Within r²SCAN with half a core hole, an O atom (neighbours Ga at 2.10 Å (which has 5 O), In at 2.13 Å (6 O), In at 2.15 Å (6 O), In at 2.22 Å (6 O)) in amorphous In-Ga oxide (In:Ga = 2:1) (defect-free, quenched sample 5, 1 eV broadening, energy scale calibrated to ZnO's measured peak) (remark: not checked against measurements; a learned potential made the glass) is found to have a σ_peak (O K-edge absorption, 1st of 4 peaks) of 1.31 Mb, an oxygen K-edge photoabsorption cross section at peak 2 of 4 of 0.88 Mb, an oxygen K-edge X-ray absorption cross section at peak 3 of 4 of 0.97 Mb and a σ_peak (O K-edge, peak 4 of 4) of 0.39 Mb.

An O atom (neighbours Ga at 1.88 Å (which has 4 O), Zn at 2.01 Å (4 O), Zn at 2.04 Å (4 O), Zn at 2.07 Å (4 O); 3.14 Å from the defect) at an O vacancy (charge +2; the missing O was bonded to 2 Ga and 1 Zn; nearest metals Ga at 3.0 Å, Zn at 3.0 Å, Ga at 3.0 Å, Ga at 3.0 Å and Ga at 3.7 Å) in amorphous Ga-Zn oxide (Ga:Zn = 1:1) (1 eV broadening, energy scale calibrated to ZnO's measured peak) was studied in LAK with a full core hole on r²SCAN geometries (remark: not checked against measurements; a learned potential made the glass; includes a lasting rearrangement of the glass), where its σ_peak (O K-edge absorption, 1st of 2 peaks) equals 1.18 Mb and its oxygen K-edge photoabsorption cross section at peak 2 of 2 equals 0.40 Mb.

An O atom (neighbours Ga at 1.82 Å (which has 5 O), Ga at 1.97 Å (5 O), In at 2.09 Å (5 O)) in a-InGaO (In:Ga = 1:2) (defect-free, quenched sample 5, 1 eV broadening, energy scale calibrated to ZnO's measured peak) was studied in LAK with a full core hole on r²SCAN geometries (remark: not checked against measurements; a learned potential made the glass), where its σ_peak (O K-edge absorption, 1st of 2 peaks) equals 0.76 Mb and its oxygen K-edge photoabsorption cross section at peak 2 of 2 equals 0.90 Mb.

Within r²SCAN with half a core hole, an O atom (neighbours Ga at 1.82 Å (which has 4 O), Zn at 1.91 Å (4 O), Zn at 1.97 Å (4 O)) in non-crystalline In–Ga–Zn oxide with [In]:[Ga]:[Zn] = 1:3:6 (defect-free, quenched sample 6, 1 eV broadening, energy scale calibrated to ZnO's measured peak) (remark: not checked against measurements; a learned potential made the glass) is found to have a σ_peak (O K-edge absorption, 1st of 2 peaks) of 1.25 Mb and an oxygen K-edge photoabsorption cross section at peak 2 of 2 of 0.53 Mb.

Within LAK with a full core hole on r²SCAN geometries, an O atom (neighbours Zn at 1.97 Å (which has 5 O), In at 2.12 Å (5 O), In at 2.14 Å (5 O), Zn at 2.27 Å (5 O)) in non-crystalline In–Ga–Zn oxide with [In]:[Ga]:[Zn] = 5:1:3 (defect-free, quenched sample 6, 1 eV broadening, energy scale calibrated to ZnO's measured peak) (remark: not checked against measurements; a learned potential made the glass) is found to have a σ_peak (O K-edge absorption, 1st of 3 peaks) of 0.84 Mb, an oxygen K-edge photoabsorption cross section at peak 2 of 3 of 0.65 Mb and an oxygen K-edge X-ray absorption cross section at peak 3 of 3 of 0.77 Mb.

An O atom (neighbours Zn at 1.89 Å (which has 4 O), In at 2.06 Å (5 O), In at 2.10 Å (5 O)) in InGaZnO4 (amorphous, low density, 4.75 g/cm³) (defect-free, quenched sample 5, 1 eV broadening, energy scale calibrated to ZnO's measured peak) was studied in r²SCAN with half a core hole (remark: not checked against measurements; a learned potential made the glass), where its σ_peak (O K-edge absorption, 1st of 3 peaks) equals 0.92 Mb, its oxygen K-edge photoabsorption cross section at peak 2 of 3 equals 0.94 Mb and its oxygen K-edge X-ray absorption cross section at peak 3 of 3 equals 0.94 Mb.

An O atom (neighbours In at 2.09 Å (which has 5 O), In at 2.19 Å (5 O), In at 2.25 Å (6 O)) in amorphous In-Zn oxide (In:Zn = 5:1) (defect-free, quenched sample 5, 1 eV broadening, energy scale calibrated to ZnO's measured peak) was studied in r²SCAN with half a core hole (remark: not checked against measurements; a learned potential made the glass), where its σ_peak (O K-edge absorption, 1st of 3 peaks) equals 1.10 Mb, its oxygen K-edge photoabsorption cross section at peak 2 of 3 equals 0.69 Mb and its oxygen K-edge X-ray absorption cross section at peak 3 of 3 equals 0.49 Mb.

Within r²SCAN with a full core hole, an O atom (neighbours Ga at 1.83 Å (which has 4 O), Ga at 1.85 Å (4 O), Ga at 1.86 Å (5 O); 2.79 Å from the defect) at an O vacancy (charge +2; the missing O was bonded to 2 Ga; nearest metals Ga at 2.5 Å, Ga at 2.9 Å, Ga at 3.2 Å, Ga at 3.4 Å and Ga at 3.6 Å) in amorphous Ga2O3 (1 eV broadening, energy scale calibrated to ZnO's measured peak) (remark: not checked against measurements; a learned potential made the glass; includes a lasting rearrangement of the glass) is found to have a σ_peak (O K-edge absorption, 1st of 3 peaks) of 1.52 Mb, an oxygen K-edge photoabsorption cross section at peak 2 of 3 of 1.00 Mb and an oxygen K-edge X-ray absorption cross section at peak 3 of 3 of 0.74 Mb.